With DD-r2SCAN, we obtain for the Ti–H complex (Ti_Ga–Hᵢ) in monoclinic Ga₂O₃ (Ga site with 6 O ligands, mean bond length 2.00 Å, net spin moment 0 μB when the charge is +2 and 1 μB when it is +1, metastable geometry at charge +1) (remark: the pair isn't bound at some charges; such values missed their lab check) a vertical emission energy if radiative (electron capture at charge +2) of 0.73 eV and a vertical photoionization energy (electron release from charge +1) of 3.01 eV.

Calculations on silver interstitial in amorphous Ni₅₅W₄₅ (largest interstitial voids as initial sites, relaxed, arithmetic mean over sites) with PBEsol on r2SCAN geometries (remark: not checked against measurements; a learned potential made the glass) yield a solution energy (against bulk Ag) of 1.39 eV.

With LDA on r2SCAN+rVV10 geometries, we obtain for a freestanding (110)-oriented tetragonal Hf₀.₅Zr₀.₅O₂ (P42/nmc) thin film with a thickness of 12 cation layers (indices defined for lattice constants 3.6, 3.6, 5.2 Å, hafnium and zirconium occupying alternate planes, nothing adsorbed) (remark: not checked against measurements; it may have no barrier to the lower form; only metastable) a magnitude of the difference between its faces' vacuum levels of 0.01 eV.

With r2SCAN on r2SCAN+rVV10 geometries, we obtain for one Ar atom in MgSiO₃ glass (lowest-energy solute site in one amorphous cell, centred 2.47 Å from the nearest atom of the solute-free host, minimum solute–host separation r(Ar–O) = 2.74 Å) (remark: not checked against measurements; a learned potential made the glass; bonds of the glass change) a solution energy (from the free gas, negative if bound) of 0.67 eV.

With DFT-HSE06, we obtain for an Au atom occupying a Si lattice site in 4H-SiC (4H polytype, charge -1, spin 1, on the hexagonal site of Si, about Cs symmetry, nucleus: Si with 4 C at 1.82 to 1.89 Å, 3.16 Å from the atom with the most spin) (remark: the ground state is unsure; the isotropic part lacks core polarization) a principal ²⁹Si hyperfine value (smallest in size) of 7.26 MHz, a principal ²⁹Si hyperfine value (middle in size) of 7.63 MHz and a principal ²⁹Si hyperfine value (largest in size) of 8.12 MHz.

Calculations on the reaction Ru(cymene)(tmm)* → Ru(cymene)* + tmm* on Ru(0001) precovered with 7.5 NH per nm² (1.59 nm² cell, cymene: p-cymene, tmm: trimethylenemethane) with RPBE//rev-vdW-DF2 (remark: the layer has a lower arrangement that the search missed; the layer rearranges into a lower form than its reference; only an estimate, as no saddle converged) yield an energy of the transition state relative to the gas-phase reactant of 4.17 eV.

With r2SCAN+rVV10//rev-vdW-DF2, we obtain for the reaction C2* → 2 C* on Al/Co-terminated CoAl(110) precovered with 14.3 Al per nm² (surface cell area 0.91 nm²) (remark: not checked against measurements; an adsorbed state may be short-lived; the surface itself rearranges; the slab's lower magnetic state isn't used) a reaction energy (each species adsorbed separately) of -0.55 eV.

Calculations on an ordered monolayer of the carboxylic acid C13H23F3O2 (R-COOH → RCOO* + ½ H2, R = 12,12,12-trifluorododecyl) on bare Cu(100) (3.16 molecules per nm², 1 per cell) with r2SCAN+rVV10 on rev-vdW-DF2 geometries (remark: this kind of calculation missed its lab check; such changes were mostly too negative) yield a change in work function on coating of -0.22 eV.